Simulation summary

At the r²SCAN level, CdAg2GeS4 (100) (#121) (5.6 Å film) shows a surface energy per unit area of 0.6 J m-2. At the HSE level, Sr substituting for Ba in BaPtCu (P-6m2) (1 in 8) shows an average DOS within approximately ±0.4 eV of the Fermi level of 0.290 states/eV per atom.